First-principles data

According to r²SCAN, Rb2Zn3AcF12 (#166) has a net spin magnetic moment including spin–orbit interaction of 1.00 μB per formula unit. At the r²SCAN+rVV10 level, Na2ThSnTe4 (#10) shows a Th–Te nearest-neighbor distance of 3.10 Å, a Sn–Te nearest-neighbor distance of 3.16 Å and a Na–Te nearest-neighbor distance of 3.22 Å.